1. TiPSe, (001) thin film, about 12 Å thick (on the ordered crystal's own axes), with Te for the outermost Se: PBEsol nearest-neighbor distance averaged over all atoms 2.517 angstrom, vertical height h between the lowest and highest atoms 11.61 angstrom, nearest-neighbor distance between a substituted site and the rest of the film 2.786 angstrom
2. Au2SnSb (R3m), (11-20) surface, 4.1 Å film: PBEsol nearest-neighbor distance averaged over all atoms 2.683 angstrom, distance between the top and bottom atomic planes of the slab 3.088 angstrom, shortest interatomic distance d_min 2.675 angstrom
3. Sr2RhZn (R3m), (11-20) surface, 8.6 Å film: r2SCAN nearest-neighbor distance averaged over all atoms 2.727 angstrom, distance between the top and bottom atomic planes of the slab 6.574 angstrom, shortest interatomic distance d_min 2.403 angstrom
4. MgScAu2 (P6_3/mmc), (10-10) surface, 11.8 Å film: r2SCAN nearest-neighbor distance averaged over all atoms 2.711 angstrom, distance between the top and bottom atomic planes of the slab 10.32 angstrom, shortest interatomic distance d_min 2.648 angstrom
5. TaMn4Al3 (P4/mmm), (1 1 0) surface, 4.2 Å film: r2SCAN nearest-neighbor distance averaged over all atoms 2.607 angstrom, distance between the top and bottom atomic planes of the slab 2.869 angstrom, shortest interatomic distance d_min 2.570 angstrom
6. RbCaCl3 (I4/mcm), (100) surface, 11.0 Å film: r2SCAN nearest-neighbor distance averaged over all atoms 2.804 angstrom, distance between the top and bottom atomic planes of the slab 10.13 angstrom, shortest interatomic distance d_min 2.599 angstrom
7. Ta5Ru (Cmmm), (0 1 0) surface, 20.5 Å film: r2SCAN nearest-neighbor distance averaged over all atoms 2.756 angstrom, distance between the top and bottom atomic planes of the slab 18.29 angstrom, shortest interatomic distance d_min 2.672 angstrom
8. MoAlN2 (P3m1), (11-20) surface, 4.5 Å film: r2SCAN nearest-neighbor distance averaged over all atoms 1.863 angstrom, distance between the top and bottom atomic planes of the slab 3.206 angstrom, shortest interatomic distance d_min 1.815 angstrom
9. CoIn8 (P-62m), (10-10) surface, 20.2 Å film: r2SCAN nearest-neighbor distance averaged over all atoms 2.803 angstrom, distance between the top and bottom atomic planes of the slab 18.11 angstrom, shortest interatomic distance d_min 2.712 angstrom
10. Hf5Fe4Pd (P4/mmm), (1 0 1) surface, 9.1 Å film: PBEsol nearest-neighbor distance averaged over all atoms 2.565 angstrom, distance between the top and bottom atomic planes of the slab 8.095 angstrom, shortest interatomic distance d_min 2.444 angstrom
11. Ru5Pt4 (I4/mmm), (0 0 1) surface, 7.6 Å film: r2SCAN nearest-neighbor distance averaged over all atoms 2.561 angstrom, distance between the top and bottom atomic planes of the slab 5.746 angstrom, shortest interatomic distance d_min 2.496 angstrom
12. ZrNi2Ge3 (I4/mmm), (1 0 1) surface, 7.7 Å film: r2SCAN nearest-neighbor distance averaged over all atoms 2.385 angstrom, distance between the top and bottom atomic planes of the slab 7.559 angstrom, shortest interatomic distance d_min 2.256 angstrom
13. SrAg2Te2 (P-3m1), (11-20) surface, 13.9 Å film: HSE06 nearest-neighbor distance averaged over all atoms 2.912 angstrom, distance between the top and bottom atomic planes of the slab 12.15 angstrom, shortest interatomic distance d_min 2.763 angstrom
14. PtAg3, (010) thin film, about 8 Å thick ({110} on the underlying cubic axes), with Au for the outermost Ag: PBEsol nearest-neighbor distance averaged over all atoms 2.743 angstrom, vertical height h between the lowest and highest atoms 7.009 angstrom, nearest-neighbor distance between a substituted site and the rest of the film 2.751 angstrom
15. CoRhF6 (R-3), (11-20) surface, 5.0 Å film: r2SCAN nearest-neighbor distance averaged over all atoms 1.857 angstrom, distance between the top and bottom atomic planes of the slab 5.498 angstrom, shortest interatomic distance d_min 1.721 angstrom
16. TaRh3 (P6_3/mmc), (0001) surface, 11.0 Å film: r2SCAN nearest-neighbor distance averaged over all atoms 2.638 angstrom, distance between the top and bottom atomic planes of the slab 8.764 angstrom, shortest interatomic distance d_min 2.590 angstrom
17. AgAuCuSn (P2_1/m), (0 0 1) surface, 10.4 Å film: r2SCAN nearest-neighbor distance averaged over all atoms 2.716 angstrom, distance between the top and bottom atomic planes of the slab 9.791 angstrom, shortest interatomic distance d_min 2.675 angstrom
18. Cd2SnGeAs4 (I-4), (1 0 0) surface, 15.1 Å film: r2SCAN nearest-neighbor distance averaged over all atoms 2.520 angstrom, distance between the top and bottom atomic planes of the slab 15.15 angstrom, shortest interatomic distance d_min 2.422 angstrom
19. TmPt3 (Pm-3m), (111) surface, 4.7 Å film: PBEsol nearest-neighbor distance averaged over all atoms 2.750 angstrom, distance between the top and bottom atomic planes of the slab 2.980 angstrom, shortest interatomic distance d_min 2.703 angstrom
20. TiMoSi (P-62m), (10-10) surface, 17.8 Å film: r2SCAN nearest-neighbor distance averaged over all atoms 2.527 angstrom, distance between the top and bottom atomic planes of the slab 16.22 angstrom, shortest interatomic distance d_min 2.428 angstrom
21. Rb2PoBr6 (Fm-3m), (1 1 1) surface, 12.5 Å film: HSE06 nearest-neighbor distance averaged over all atoms 2.974 angstrom, distance between the top and bottom atomic planes of the slab 9.552 angstrom, shortest interatomic distance d_min 2.740 angstrom
22. ScIn2AlN4 (R3m), (11-20) surface, 7.9 Å film: r2SCAN nearest-neighbor distance averaged over all atoms 2.116 angstrom, distance between the top and bottom atomic planes of the slab 6.627 angstrom, shortest interatomic distance d_min 1.897 angstrom
23. Ir4Pt5 (I4/mmm), (1 0 0) surface, 4.1 Å film: r2SCAN nearest-neighbor distance averaged over all atoms 2.626 angstrom, distance between the top and bottom atomic planes of the slab 2.703 angstrom, shortest interatomic distance d_min 2.470 angstrom
24. ScAuIn (P6_3/mmc), (11-20) surface, 9.5 Å film: r2SCAN nearest-neighbor distance averaged over all atoms 2.828 angstrom, distance between the top and bottom atomic planes of the slab 7.664 angstrom, shortest interatomic distance d_min 2.721 angstrom
25. PbSnPo2 (R-3m), (11-20) surface, 9.2 Å film: r2SCAN nearest-neighbor distance averaged over all atoms 3.070 angstrom, distance between the top and bottom atomic planes of the slab 7.405 angstrom, shortest interatomic distance d_min 3.044 angstrom
26. MgHg4SeTe4 (Imm2), (100) surface, 9.1 Å film: r2SCAN nearest-neighbor distance averaged over all atoms 2.713 angstrom, distance between the top and bottom atomic planes of the slab 7.785 angstrom, shortest interatomic distance d_min 2.555 angstrom
27. Co3AuSn2, (10-10) thin film, about 11 Å thick (on the ordered crystal's own axes), with In for the outermost Sn: PBEsol nearest-neighbor distance averaged over all atoms 2.551 angstrom, vertical height h between the lowest and highest atoms 10.10 angstrom, nearest-neighbor distance between a substituted site and the rest of the film 2.600 angstrom
28. K2W2O7 (P21/c), (010) surface, 13.7 Å film: HSE06 nearest-neighbor distance averaged over all atoms 1.967 angstrom, distance between the top and bottom atomic planes of the slab 12.01 angstrom, shortest interatomic distance d_min 1.748 angstrom
29. LaPd4In2, (101) film, about 9 Å thick (on the ordered crystal's own axes), with Cd for the outermost In: PBEsol nearest-neighbor distance averaged over all atoms 2.738 angstrom, vertical height h between the lowest and highest atoms 6.831 angstrom, nearest-neighbor distance between a substituted site and the rest of the film 2.761 angstrom
30. Fe6SiGe2 (P-62m), (10-10) surface, 5.6 Å film: PBEsol nearest-neighbor distance averaged over all atoms 2.338 angstrom, distance between the top and bottom atomic planes of the slab 4.008 angstrom, shortest interatomic distance d_min 2.248 angstrom
31. SrAu2Zn2 (I4/mmm), (1 0 0) surface, 4.2 Å film: r2SCAN nearest-neighbor distance averaged over all atoms 2.698 angstrom, distance between the top and bottom atomic planes of the slab 2.122 angstrom, shortest interatomic distance d_min 2.585 angstrom
32. VPd5 (Cmmm), (100) surface, 5.8 Å film: r2SCAN nearest-neighbor distance averaged over all atoms 2.647 angstrom, distance between the top and bottom atomic planes of the slab 4.029 angstrom, shortest interatomic distance d_min 2.607 angstrom